Calculated properties

Formula	System	Functional	Remark	Quadrupole coupling C_Q of ¹⁷O [MHz]
a-InGaZnO4 obtained at a quenching rate of 3 K ps⁻¹	O atom (bonded to 3 In; 2.94 Å from the defect) at an O vacancy (charge 0; the missing O was bonded to 3 In and 1 Zn; nearest metals Zn at 1.7 Å, In at 1.8 Å, In at 2.6 Å, In at 3.1 Å and In at 3.3 Å)	LAK on r²SCAN geometries	such values missed their lab check; a learned potential made the glass	3.43